When monoclinic Sn₂TiTe₅Se (space group #8) is calculated with MACE-MPA-0 (machine-learned potential) (remark: doubtful: it includes the strain energy of another functional's geometry), the energy of mixing from Sn2TiSe6 and Sn2TiTe6 in the P-31m structure is -0.870 meV/atom.